{"compound": "elementary step CH3CH2NHCH3* → CH3CHNHCH3* + H* on the Ni-terminated (100) surface of δ-Ni2Si (axes b < a < c)", "method": "RPBE//rev-vdW-DF2", "remark": "not checked against measurements", "ΔE_rxn (species adsorbed separately) [eV]": 0.64}
{"compound": "a single Mo adatom on one layer of pseudomorphic Pd on Ru(0001)", "method": "DFT (PBEsol)", "remark": "not checked against measurements; functionals disagree on its spin; the added element's arrangement is assumed", "adatom migration barrier for hopping in the most favourable direction [eV]": 0.130}
{"compound": "CH3Cl* → CH3* + Cl* on the Si-terminated NiSi2(111) surface", "method": "RPBE//rev-vdW-DF2", "remark": "not checked against measurements", "ΔE_rxn (species adsorbed separately) [eV]": -1.97}
{"compound": "Ge (germanium)", "system": "interstitial beryllium (Be_i) diffusion, path: the lowest for long-range travel, charge +2", "method": "DFT (r2SCAN)", "migration barrier [eV]": 0.13}
{"compound": "gas-phase dissociation InH2Ph⁻ → InHPh⁻ + H", "method": "ωB97M-V//ωB97X-D3(BJ)", "remark": "not checked against measurements", "dissociation energy at 0 K [eV]": 2.12}
{"compound": "reaction ReO3H(g) + e⁻ → ReO3(g) + H⁻(g)", "method": "CCSD(T)//ωB97X-D3(BJ)", "remark": "not checked against measurements; some of this molecule's thresholds have a large triples correction", "thermochemical onset at 0 K [eV]": 2.74}
{"compound": "amorphous In-Ga-Zn-O (In:Ga:Zn = 1:2:1)", "system": "Ga atom (bonded to 4 O; 3.29 Å from the defect) at interstitial H (charge +1; as a hydroxyl; nearest metals Ga at 2.4 Å, In at 2.6 Å, In at 2.7 Å, In at 2.9 Å and In at 3.0 Å)", "method": "LAK on r2SCAN geometries", "remark": "such values missed their lab check; a learned potential made the glass", "⁷¹Ga NMR quadrupolar coupling parameter C_Q [MHz]": 20.0}
{"compound": "an isolated pair of neutral Si and S atoms", "system": "lowest electronic state found, relative to the separate atoms", "method": "scalar-relativistic PBE0", "remark": "not checked against measurements", "interaction potential at an internuclear distance of 0.9 Å [eV]": 90.33, "interaction potential at an internuclear distance of 1 Å [eV]": 60.57, "interaction potential at an internuclear distance of 1.1 Å [eV]": 39.01, "interaction potential at an internuclear distance of 1.2 Å [eV]": 23.19, "interaction potential at an internuclear distance of 1.3 Å [eV]": 12.05, "interaction potential at an internuclear distance of 1.4 Å [eV]": 4.546}
{"compound": "CH3CH2CH2CH3* → CH3CH2CH2CH2* + H* on the Si-terminated Mo3Si(110) surface", "method": "rev-vdW-DF2", "remark": "the barrier may be too low, as DFT didn't follow the whole path", "C-H bond length in the transition state (breaking bond) [Å]": 1.76, "ν_imag of the transition state (magnitude, slab frozen) [cm⁻¹]": 183, "net charge on the adsorbate at the saddle point (Bader partitioning) [e]": -0.64, "zero-point vibrational energy correction to the forward reaction barrier [eV]": -0.12}
{"compound": "amorphous InGaZnO4 of low density (5.24 g/cm³)", "system": "Zn atom (bonded to 3 O; to 4 O without the defect; 3.29 Å from the defect) at interstitial H (charge -1; as H on metal; nearest metals In at 1.9 Å, In at 2.1 Å, Ga at 3.1 Å, Zn at 3.3 Å and Zn at 3.5 Å)", "method": "DFT (r2SCAN)", "remark": "such values missed their lab check; a learned potential made the glass; usually not the lowest form at this charge", "⁶⁷Zn quadrupole coupling C_Q (eQV_zz/h) [MHz]": 46.4, "EFG asymmetry parameter η": 0.64}
{"compound": "Li and Si co-doped wurtzite AlN (2.08% and 4.17% of cation sites, respectively)", "system": "stress-free, one quasi-random Al45Si2LiN48 cell", "method": "DFT (PBEsol)", "remark": "not checked against measurements", "a lattice parameter [Å]": 3.109, "lattice parameter c [Å]": 4.974}
{"compound": "adsorbed N2H4 on Hf/N-terminated HfN(100)", "method": "rev-vdW-DF2", "remark": "the program warned about an electronic state", "ΔZPE of adsorption [eV]": 0.07, "Bader charge on the adsorbate (net) [e]": -0.10, "work function change upon adsorption at one adsorbate per 1.03 nm² [eV]": -0.46, "highest unscaled harmonic adsorbate frequency ω_max [cm⁻¹]": 3319}
{"compound": "a single Ru adatom on Cu(111) under 3% of biaxial tension", "method": "r2SCAN+rVV10", "d_min(adatom–Cu) at the saddle point of the lowest-energy hopping path [Å]": 2.39, "vertical distance above the clean surface's outermost atom at the saddle of the minimum-barrier hop [Å]": 1.80, "Bader charge at the transition state for the most favourable hop [e]": 0.06, "adatom spin moment magnitude (Hirshfeld) at the lowest-barrier hopping saddle point [Bohr magnetons]": 2.58}
{"compound": "clean α-Al2O3(0001) surface with an adsorbed Pt_3 cluster", "system": "lowest form found, unreacted with the surface", "method": "rev-vdW-DF2", "remark": "the same calculation in r2SCAN+rVV10 missed its lab check; the program warned about an electronic state; the flat form isn't level", "average binding energy per atom of the supported cluster, free-atom reference (positive = bound) [eV]": 3.77}
{"compound": "amorphous gallium-zinc oxide (1:2 Ga:Zn)", "system": "Zn atom (bonded to 4 O at 1.93 to 2.11 Å), defect-free, quenched sample 2", "method": "HSE06 on r2SCAN geometries", "remark": "such values missed their lab check; a learned potential made the glass", "⁶⁷Zn quadrupole coupling C_Q (eQV_zz/h) [MHz]": 22.2}
{"compound": "one iridium atom adsorbed on the bare (0001) face of β-phase Si3N4", "method": "transition-state theory on r2SCAN+rVV10", "remark": "this method missed its lab check on barriers; the surface is metastable, as it has a lower form", "surface-diffusion hop rate per path, lowest-barrier direction, 25 °C [s⁻¹]": 1.6e-33, "surface-diffusion hop rate per path, lowest-barrier direction, 100 °C [s⁻¹]": 2.1e-24, "surface-diffusion hop rate per path, lowest-barrier direction, 250 °C [s⁻¹]": 5.3e-14, "surface-diffusion hop rate per path, lowest-barrier direction, 400 °C [s⁻¹]": 3.1e-08}